formula, symmetry, case, theory, result
Ti₂AlN MAX phase, -, "ε_[0001] = +0.8%, uniaxial", DFT (r2SCAN), mean transverse strain ε_trans -0.182 %
BaSc₂HfO₆, "P4/mmm, tetragonal", -, DFT (PBEsol), E_form -2.98 eV atom⁻¹